Calculated properties

Calculations on a bilayer of H-MoSTe (S-Mo-Te from the bottom) on MoSe2 midway between AbA BaB and AbA CbC stacking (stacking listed bottom to top, anions in uppercase, layers strained to a common in-plane lattice constant) with LDA (remark: not checked against measurements) yield an energy relative to AbA BaB stacking of 23.53 meV per unit cell, an interlayer spacing between the facing atomic planes of 3.074 Å and an electrostatic potential step (vacuum above minus below) of 1316.2 mV. With r2SCAN, we obtain for the H_i-N_Se associate in 2H-WSe2 (2H stacking, cell parameters taken from experiment, defect charge 0) a Bader charge of W (mean over 3 atoms 2.4 Å from the defect's centre) of 1.26 e, a Bader charge of Se (mean over 6 atoms 3.2 Å from the defect's centre) of -0.56 e, a Bader charge of Se (one atom 3.3 Å from the defect's centre) of -0.53 e, a Bader charge of Se (mean over 3 atoms 3.8 Å from the defect's centre) of -0.56 e and a Bader charge of W (one atom 4.1 Å from the defect's centre) of 1.10 e. Calculations on the reaction of adsorbed MoCl4 with adsorbed H to produce adsorbed MoCl3 and HCl on the Mo/N-terminated (001) surface of β-Mo2N with harmonic transition-state theory on RPBE//rev-vdW-DF2 (remark: only an estimate, as no saddle converged) yield a log10 of the forward rate constant in s⁻¹ (200 °C, per site at unit coverages) of -14.0, a log10 of the forward rate constant in s⁻¹ (300 °C, per site at unit coverages) of -9.0, a log10 of the forward rate constant in s⁻¹ (400 °C, per site at unit coverages) of -5.5 and a log10 of the backward rate constant in s⁻¹ (300 °C, per site at unit coverages) of 7.2. Calculations on the gas-phase oxidative addition Ir(EtCp) + SiH2Cl2 → Ir(SiH2Cl)(EtCp)Cl with r2SCAN-D4//ωB97X-D3(BJ) (remark: the same calculation in ωB97M-V missed its lab check on transition metals' reaction enthalpies; strong spin-orbit coupling is left out) yield a reaction enthalpy at 298 K of -328.5 kJ/mol. Calculations on Ti_Hf in HfZrO4 (Pc) (spin-1/2 center of approximate C1 symmetry in the -1 charge state, polar o-phase, Hf and Zr ordered on alternate (001) planes) with DD-PBE0 on HSE06 geometries yield a net spin on all the Hf atoms of 0.00 electrons, a net spin on all the O atoms of 0.07 electrons, a net spin on all the Ti atoms of 0.90 electrons and a net spin on all the Zr atoms of 0.02 electrons. With B2GP-PLYP-D3(BJ)//ωB97X-D3(BJ), we obtain for the gas-phase dissociative electron attachment e⁻ + SiOFBr → SiFBr + O⁻ (remark: not checked against measurements) a thermochemical threshold energy at 0 K of 4.03 eV. With RPBE//rev-vdW-DF2, we obtain for the reaction SiF* → F* + Si* on Si-terminated MnP-type RhSi(011) (axes b < a < c) an activation barrier from the adsorbed reactant of 0.84 eV. With CCSD(T)//PBE0-D3(BJ), we obtain for the gas-phase reaction [GaMe2(OiPr)]2 → 2 GaMe2(OiPr) (remark: not checked against measurements) a dissociation enthalpy at 298 K of 199.0 kJ/mol. With r2SCAN+rVV10, we obtain for the etch step (*Si)(*SiH)2SiH + H2O(g) → (*SiH)2SiH(OH) + *SiH (H2O breaking the Si-Si back bond) on Si(110), with one H on each top Si atom (1.25 nm² cell) a length of the new Si-O bond in the product of 1.66 Å and a length of the new Si-H bond in the product of 1.49 Å. With RPBE, we obtain for the Y vacancy on Al/Y-terminated D019 Al3Y(10-10) (bulk-truncated surface, most stable termination) (remark: not checked against measurements) an effective formation energy (against the bulk, stoichiometric crystal at 300 °C) of 0.68 eV. With ωB97X-D3(BJ), we obtain for the transition state of the gas-phase addition CrO2Cl2 + NH3 → CrO(NH2)(OH)Cl2 (singlet path) a H-N distance (breaking bond) of 1.45 Å, a H-N Mayer bond order (breaking bond) of 0.26, a Cr-N distance (forming bond) of 2.05 Å, a Cr-N Mayer bond order (forming bond) of 0.94, a H-O distance (forming bond) of 1.09 Å and a H-O Mayer bond order (forming bond) of 0.65. Calculations on Cl atom loss from gaseous MoHCl3 to form MoHCl2 with CCSD(T)//ωB97X-D3(BJ) (remark: not checked against measurements) yield a bond dissociation energy at 0 K of 3.87 eV. Calculations on gaseous Zr(NMe2)2 (name: bis(dimethylamido)zirconium) with ωB97X-D3(BJ) (remark: a ground state's spin is unsure) yield a Zr-N distance (center to ligand) of 2.003 Å and a N-Zr-N angle of 124 degrees. Calculations on adsorbed Ni cluster of size n = 4 on an isolated MoS2 monolayer with a 1/16 fraction of S vacancies in its top S plane (most favorable lying-down configuration) with r2SCAN+rVV10 yield a shortest Ni-Ni distance within the cluster of 2.40 Å, a shortest distance to a surface S atom of 2.08 Å, a net Bader charge on the cluster of 0.39 e, a net Hirshfeld spin moment on the cluster of 0.0 μB and an adhesion energy against the free cluster frozen in this shape (positive if bound) of 7.99 eV. Calculations on gas-phase abstraction from Al(CH3)3 by atomic chlorine to form Al(CH2)(CH3)2 and HCl with CCSD(T)//ωB97X-D3(BJ) yield a reaction enthalpy at 298 K of -19.7 kJ/mol. With HSE06, we obtain for a threefold-coordinated Si with two O and one Si neighbours and an unpaired dangling bond, near the SiO2/Si(001) interface (model 2) (0.9 Å into the amorphous SiO2 from interface 1, total charge 0, reaction: Si-H + HF → Si-F + H2) (remark: one path at one site in one model; not checked against measurements) a reverse barrier of 2.66 eV. Calculations on the gas-phase reaction ZrF4 + NH3 → ZrF3(NH2) + HF with CCSD(T)//PBE0-D3(BJ) (remark: not checked against measurements) yield a reaction enthalpy at 298 K of 106.1 kJ/mol. Calculations on atomic Cl adsorbed on Si-terminated C54-TiSi2(111) precovered with 8.8 Br per nm² (cell cross-section 1.36 nm^2) with rev-vdW-DF2 (remark: the surface itself rearranges; an adsorbed state may be short-lived; the layer has a lower arrangement that the search missed; the search may have missed a lower arrangement of the layer; may include a further rebuilding of the surface; the layer is metastable) yield a net Bader charge on the adsorbate of -0.71 e, a work function change on adsorption of 0.19 eV and a highest harmonic wavenumber of the adsorbate of 313 cm-1. Calculations on GeH4 adsorbed on H-terminated Si0.5Ge0.5(100)-(2×1) (one H per dimer atom) (in-plane cell area 1.22 nm², pressure of the gas 10 Pa) with transition-state theory on ωB97M-V//r2SCAN+rVV10 (remark: not checked against measurements; one random arrangement of the alloy) yield a log10 of the equilibrium fractional coverage by the intact molecule, ignoring reactions (250 °C) of -7.9. With r2SCAN with HSE06 band edges, we obtain for P_O in alpha-quartz SiO2 (P3_221) (optimal growth conditions for doping, P at -0.11 eV and O at -4.41 eV on a chemical-potential scale where the pure elements are 0) (remark: not converged with the cell's size; not checked against measurements) a formation energy with Fermi level at valence band top (charge +1) of 0.43 eV, a formation energy with Fermi level at valence band top (charge 0) of 2.54 eV, a formation energy with Fermi level at valence band top (charge -1) of 7.51 eV and a formation energy with Fermi level in mid gap of 2.54 eV. Calculations on the reaction Sn* + 4 F* + pyridine(g) → Sn vacancy + SnF4(py)(g) (py = pyridine) at a top Sn atom (originally bonded to 6 F) on SnF4(001) (1.65 nm² cell) with HSE06-D3(BJ)//r2SCAN+rVV10 (remark: not checked against measurements) yield an overall reaction energy per atom removed of 2.71 eV. Calculations on an F atom (in C4HF5; bonded to C; F-C 1.32 Å; one of 2 alike) of reacted hexafluorobutadiene (split into C4HF5 (with H from the slab, on N) and F (with no bond to the surface)) on AlN(0001) slab with a mixed top termination of 75% Al–NH2 and 25% Al–NH3 (adsorbate coverage of 1.00 per nm²) with PBEsol ΔSCF on r2SCAN+rVV10 geometries (remark: not checked against measurements; the slab has an unscreened polarization field; other products may be lower) yield a core-level F 1s binding-energy shift (relative to F bonded to C in gaseous C4F6, 1.31 Å from its heavy neighbour) of -2.81 eV. Calculations on Mo migration by the vacancy mechanism in fcc Ir (Fm-3m) (path: the lowest for long-range travel, on Ir's site, paired with a vacancy of Ir) with PBEsol (remark: a rival form or path lies close; this method missed its lab check) yield a migration barrier at a hydrostatic volume change of -1.5% of 3.089 eV, a migration barrier at a hydrostatic volume change of +1.5% of 2.875 eV, a migration barrier at -2% biaxial strain in the (111) plane in the most favourable orientation of 3.154 eV, a migration barrier at +2% biaxial strain in the (111) plane in the most favourable orientation of 2.711 eV, a migration barrier at -1% strain under uniaxial stress along [100] in the most favourable orientation of 2.938 eV and a migration barrier at +1% strain under uniaxial stress along [100] in the most favourable orientation of 2.823 eV. Calculations on the V_Ga-Ge_Ga associate in monoclinic Ga2O3 (most favourable atomic arrangement for each defect charge) with HSE06 (remark: not checked against measurements) yield a relaxation volume (charge 0) of -6.1 Å³.